Simulation summary

| crystal | space group | system | method | remark | result |
|---|---|---|---|---|---|
| Ba6SrCa2Zn3 | Cmm2 | +3% biaxial strain in the (001) plane, other dimensions held | DFT (PBEsol) | - | density of states within about 0.4 eV of the Fermi level 1.208 states/eV per atom; energy relative to the unstrained cell 8.480 meV/atom; mean in-plane stress, positive in tension 1.039 GPa |
| La2Ir | Pnnm | - | DFT (r2SCAN) | - | density of states within about 0.4 eV of the Fermi level 0.850 states/eV per atom; Drude plasma energy (mean over directions) 2.880 eV; resistivity times mean free path, ρλ (mean over directions) 22.95 10⁻¹⁶ Ω m² |
| Ti$_8$Fe$_2$ZnCd intermetallic | I4/mmm, No. 139 | +1.5% uniaxial strain along [001] | hybrid DFT (HSE06) | - | density of states within about 0.4 eV of the Fermi level 0.490 states/eV per atom; energy relative to the unstrained cell 0.997 meV/atom; uniaxial stress, positive in tension 1.367 GPa |
| Rh5Cd | P4/mmm | - | SOGGA | - | density of states within about 0.4 eV of the Fermi level 1.219 states/eV per atom |
| Y$_2$SbTe | C2/m, No. 12 | - | DFT (PBEsol) | - | density of states within about 0.4 eV of the Fermi level 0.394 states/eV per atom |
| Ba$_2$Ga$_3$Si$_3$In$_2$ | C2, No. 5 | - | r2SCAN-L | - | density of states within about 0.4 eV of the Fermi level 0.329 states/eV per atom |
| FePtNi10 | C2/m | -0.8% uniaxial strain along [010] | r2SCAN+rVV10 | - | density of states within about 0.4 eV of the Fermi level 0.948 states/eV per atom; spin polarisation near the Fermi level -69.64 %; largest spin moment on one atom 3.246 μB |
| Ca$_5$Ag intermetallic | P4/mmm, No. 123 | - | DFT (LDA) | - | density of states within about 0.4 eV of the Fermi level 1.026 states/eV per atom |
| In$_3$Zn$_3$Ag$_3$Ti$_2$Zr | Cmm2, No. 35 | - | DFT (r2SCAN) | - | density of states within about 0.4 eV of the Fermi level 0.507 states/eV per atom; shear modulus (Hill average) 41.20 GPa; Young's modulus (Hill average) 108.8 GPa; highest zone-centre vibration of the computed cell 232.4 cm⁻¹; energy of mixing from TiAgZnIn and ZrAgZnIn in the P4mm structure 3.421 meV/atom; Poisson's ratio (Hill average) 0.320 |
| Zr$_2$TaRu$_6$In$_3$ intermetallic | Cmmm, No. 65 | - | DFT (r2SCAN) | - | density of states within about 0.4 eV of the Fermi level 0.471 states/eV per atom |
| B2 AlPd | Pm$\bar{3}$m, No. 221 | - | DFT (LDA) | - | density of states within about 0.4 eV of the Fermi level 0.316 states/eV per atom |
| SrAg2GaSn | C2 | - | rev-vdW-DF2 | - | density of states within about 0.4 eV of the Fermi level 0.423 states/eV per atom |
| Sr$_3$MgAg$_2$ intermetallic | P4/mmm, No. 123 | - | HISS | - | density of states within about 0.4 eV of the Fermi level 0.695 states/eV per atom |
| Zr4Zn3AgIn4 | Imm2 | - | DFT (PBEsol) | - | density of states within about 0.4 eV of the Fermi level 0.475 states/eV per atom; highest zone-centre vibration of the computed cell 223.1 cm⁻¹ |
| TiNb$_5$W$_2$Al$_4$ intermetallic | I4mm, No. 107 | - | DFT (r2SCAN) | - | density of states within about 0.4 eV of the Fermi level 0.680 states/eV per atom; highest zone-centre vibration of the computed cell 336.1 cm⁻¹; energy of mixing from Ti3WAl2 and Nb3WAl2 in the P4/mmm structure -2.476 meV/atom |
| Bi$_2$Ti$_4$Sb$_5$As | Amm2, No. 38 | - | hybrid DFT (HSE06) | - | density of states within about 0.4 eV of the Fermi level 0.274 states/eV per atom |
| TaPt5 | P2/m | - | DFT (r2SCAN) | - | density of states within about 0.4 eV of the Fermi level 0.681 states/eV per atom; highest zone-centre vibration of the computed cell 187.5 cm⁻¹ |
| niobium molybdenum sulfide Nb$_3$MoS$_8$ | R3m, No. 160 | -1.5% biaxial strain in the (0001) plane | optB88-vdW | - | density of states within about 0.4 eV of the Fermi level 0.647 states/eV per atom |
| Pd$_9$AlIn$_2$ intermetallic | Immm, No. 71 | +1.6% biaxial strain in the (001) plane | r2SCAN+SOC | - | density of states within about 0.4 eV of the Fermi level 0.482 states/eV per atom |
| lanthanum yttrium chloride La$_2$YCl$_3$ | C2/m, No. 12 | - | rVV10 | - | density of states within about 0.4 eV of the Fermi level 0.842 states/eV per atom; shear modulus (Hill average) 12.07 GPa; Young's modulus (Hill average) 31.11 GPa; highest zone-centre vibration of the computed cell 250.1 cm⁻¹; energy of mixing from YCl and LaCl in the R-3m structure -17.46 meV/atom; Poisson's ratio (Hill average) 0.288 |
| tantalum ruthenium silicide TaRu$_3$Si$_2$ | P4/mmm, No. 123 | - | r2SCAN+D3(BJ)-ATM | - | density of states within about 0.4 eV of the Fermi level 0.476 states/eV per atom |
| AgAuIn$_4$ intermetallic | P4/mmm, No. 123 | - | DFT (r2SCAN) | - | density of states within about 0.4 eV of the Fermi level 0.326 states/eV per atom; highest zone-centre vibration of the computed cell 151.2 cm⁻¹; energy of mixing from AuIn2 and AgIn2 in the Fm-3m structure 0.588 meV/atom |
| copper cadmium zinc oxide CuCd$_2$Zn$_3$O$_6$ | R3, No. 146 | - | DFT (r2SCAN) | - | density of states within about 0.4 eV of the Fermi level 0.232 states/eV per atom; spin polarisation near the Fermi level -96.15 %; largest spin moment on one atom 0.627 μB |
| hafnium aluminum boride HfAlB$_4$ | P6/mmm, No. 191 | 1 + 1 superlattice | hybrid DFT (HSE06) | - | density of states within about 0.4 eV of the Fermi level 0.164 states/eV per atom |
| CoAlGe | P4/nmm | - | PBEsol+SOC | - | density of states within about 0.4 eV of the Fermi level 0.477 states/eV per atom; largest spin moment on one atom 0.465 μB; largest orbital moment on one atom, in size 0.023 μB |
| AuSnSb | P213 | - | OFR2 | doubtful | density of states within about 0.4 eV of the Fermi level 0.395 states/eV per atom |
| Hf4Ga3Si5 | Cm | - | WC | - | density of states within about 0.4 eV of the Fermi level 0.330 states/eV per atom |
| vanadium tantalum niobium carbide VTa$_4$NbC$_6$ | P$\bar{3}$m1, No. 164 | - | HISS | - | density of states within about 0.4 eV of the Fermi level 0.258 states/eV per atom |
| Sr$_2$Mg$_3$Ga intermetallic | R$\bar{3}$m, No. 166 | - | optB86b-vdW | - | density of states within about 0.4 eV of the Fermi level 0.683 states/eV per atom |
| VZr$_5$C$_2$N$_4$ | P$\bar{6}$m2, No. 187 | - | DFT (r2SCAN) | - | density of states within about 0.4 eV of the Fermi level 0.281 states/eV per atom |
| Sc$_2$ZrTiAg$_8$ intermetallic | I4/mmm, No. 139 | - | DFT (LDA) | - | density of states within about 0.4 eV of the Fermi level 0.540 states/eV per atom; spin polarisation near the Fermi level 5.53 %; largest spin moment on one atom 0.387 μB |
| Nb5MoC3N3 | P3m1 | - | DFT (LDA) | - | density of states within about 0.4 eV of the Fermi level 0.369 states/eV per atom |